Calculated properties

According to LDA, the (0 1 0) face of NiTi (space group Pnma) (8.1 Å thick film) has a work function of 4.36 eV.
At the LDA level, the (1 0 0) face of disilicon carbide (space group I-4m2) (4.9 Å thick film) shows a work function of 5.20 eV.
At the HSE06 level, the (110) surface of Sr2InSn (space group Fm-3m) (11.3 Å film) shows a work function of 3.04 eV.
According to HISS, the (0 0 1) face of CaLaSe2 (space group I4_1/amd) (11.9 Å thick film) (remark: doubtful) has a work function of 2.06 eV.
According to rev-vdW-DF2, an atomically thin sheet of hafnium ditelluride (space group R-3m) (number of layers: 2) (remark: doubtful) has a work function of 4.93 eV.
At the HSE06 level, the (11-20) face of Ag4BaMg2Zn (space group R-3m) (11.5 Å thick film) shows a work function of 3.34 eV.
At the r2SCAN level, the (11-20) face of CoMn3Si2V2 (space group R3m) (9.9 Å thick film) (remark: doubtful) shows a work function of 4.79 eV.
According to PBEsol, the (1 0 0) face of FeGaNbNi (space group I-4m2) (3.8 Å thick film) has a work function of 4.12 eV.
According to LDA, the (0001) face of MgNi3 (space group P6_3/mmc) (4.1 Å thick film) has a work function of 4.40 eV.
According to PBEsol, the (0 0 1) face of GeSc2Te4 (space group P-1) (6.4 Å thick film) has a work function of 5.37 eV.
According to r2SCAN+D3(BJ)+SOC, the (1 1 0) face of Cu2MgY (space group Fm-3m) (7.0 Å thick film) has a work function of 3.21 eV.
According to PBEsol, the (1 1 0) face of ScZn4Zr5 (space group P4/mmm) (6.9 Å thick film) has a work function of 3.92 eV.
At the r2SCAN level, the (1 1 0) face of TeZr3 (space group P4/mmm) (10.5 Å thick film) shows a work function of 3.75 eV.
According to rMS-RPBEl, an atomically thin sheet of Nb2Se3 (space group P3m1) (number of layers: 2) (remark: doubtful) has a work function of 5.04 eV.
According to BEEF-vdW, the (1 0 0) face of Al9TaTi2 (space group C2/m) (20.5 Å thick film) has a work function of 4.44 eV.
At the AM05 level, the (0 1 0) face of CuPd4Sn (space group C2/m) (8.6 Å thick film) shows a work function of 4.29 eV.
At the PBEsol level, the (1 0 0) face of Ge2MgSrZn (space group I-4m2) (8.8 Å thick film) shows a work function of 3.38 eV.
At the PBEsol level, a (001) film of LaPd4Sn6 (about 10 Å thick (on the ordered crystal's own axes), with In for the outermost Sn) shows a work function of 4.31 eV.
At the HSE06 level, the (0 1 0) face of Cu2Ni3Sn2 (space group Cm) (5.8 Å thick film) shows a work function of 4.23 eV.
According to HSE06, the (100) surface of Ti4NbN4 (space group I4/m) (6.7 Å film) has a work function of 2.75 eV.
At the LDA level, the (100) surface of Au4Ag3Sn2 (space group C2/m) (8.7 Å film) (remark: doubtful: the cells may differ in a second way, such as a distortion that only some of them made, so their differences needn't come from the stated change) shows a work function of 4.50 eV.
At the HSE06 level, the (1 0 0) face of Au2GaLa2 (space group P4/mbm) (11.8 Å thick film) shows a work function of 2.94 eV.
At the PBEsol level, a (001) film of TiRh (about 8 Å thick) shows a work function of 4.46 eV.
According to PBEsol, the (11-20) surface of RhCo5Ni (space group R3m) (6.3 Å film) has a work function of 4.58 eV.